Computed values

1. MgIn2O4 in Imma: PBEsol (remark: without LO-TO splitting) highest optical phonon frequency at Γ 642 cm-1
2. scandium tantalate in I4₁/amd, No. 141: PET-OMAD-S (machine-learned potential) (remark: without LO-TO splitting) highest optical phonon frequency at Γ 935 cm-1
3. NbRh2 in Cmmm: HSE06 (remark: without LO-TO splitting) highest optical phonon frequency at Γ 248 cm-1
4. antiperovskite Ni₃ZnC, +0.8% equibiaxial strain in (001): PBEsol (remark: without LO-TO splitting) highest optical phonon frequency at Γ 660 cm-1
5. rhombohedral Bi in R-3m, -1.5% uniaxial strain along [1-100]: HSE06 (remark: without LO-TO splitting) highest optical phonon frequency at Γ 119 cm-1; vs experiment: unstrained Bi (rhombohedral, R-3m): highest zone-centre phonon 90 cm⁻¹ (single crystal, 300 K, Raman scattering)
6. SbSO in I4/mmm, No. 139, +2% strain applied along the [110] axis: HSE06 (remark: without LO-TO splitting) highest optical phonon frequency at Γ 539 cm-1
7. InGaO₂ in P3m1, No. 156: r2SCAN+D3(BJ) (remark: without LO-TO splitting) highest optical phonon frequency at Γ 501 cm-1
8. ZrSnO₄ in Cmmm, No. 65, at 4 gigapascals: HSE06 (remark: without LO-TO splitting) highest optical phonon frequency at Γ 797 cm-1
9. BaRuAs in P4/nmm, No. 129: PBEsol (remark: without LO-TO splitting) highest optical phonon frequency at Γ 269 cm-1
10. MgO₄ in P2/m, No. 10: LDA (remark: without LO-TO splitting) highest optical phonon frequency at Γ 1539 cm-1
11. Y₂NiZnSi₂ in Pmm2, No. 25, at 7.5 gigapascals: r2SCAN (remark: without LO-TO splitting) highest optical phonon frequency at Γ 404 cm-1
12. nitrosyl chloride in P2₁/c, No. 14: rVV10 (remark: without LO-TO splitting) highest optical phonon frequency at Γ 1916 cm-1
13. In₄P₂AsSb in P3m1, No. 156, at 2 gigapascals: r2SCAN (remark: without LO-TO splitting) highest optical phonon frequency at Γ 331 cm-1
14. Mg₂BrI₃ in Pm, No. 6, +3% [010] uniaxial strain, lateral dimensions fixed: rVV10 (remark: without LO-TO splitting) highest optical phonon frequency at Γ 251 cm-1
15. YPdAg4 in R3m: r2SCAN (remark: without LO-TO splitting) highest optical phonon frequency at Γ 268 cm-1
16. BeZn3Se4 in I-42m: HSE06 (remark: without LO-TO splitting) highest optical phonon frequency at Γ 475 cm-1
17. HfTiSe₄ in P2/m, No. 10, -1% equibiaxial strain in (100): r2SCAN+D3(BJ) (remark: without LO-TO splitting) highest optical phonon frequency at Γ 282 cm-1
18. Sn5Si2C in P3m1, at 2 GPa: PBEsol (remark: without LO-TO splitting) highest optical phonon frequency at Γ 695 cm-1
19. InAlWO₆ in P-31c, No. 163: r2SCAN (remark: without LO-TO splitting) highest optical phonon frequency at Γ 828 cm-1
20. CdZn₃S₃Te in Cm, No. 8: Stillinger-Weber (force field) (remark: without LO-TO splitting) highest optical phonon frequency at Γ 436 cm-1
21. MoAl in Cmcm, No. 63: PBEsol (remark: without LO-TO splitting) highest optical phonon frequency at Γ 411 cm-1
22. Ca₂OS in R-3m, No. 166: LDA (remark: without LO-TO splitting) highest optical phonon frequency at Γ 363 cm-1
23. Hg₄SeTe₃ in Pmm2, No. 25: Stillinger-Weber (force field) (remark: without LO-TO splitting) highest optical phonon frequency at Γ 203 cm-1
24. ScRhNiIn in F-43m, No. 216: HISS (remark: without LO-TO splitting) highest optical phonon frequency at Γ 241 cm-1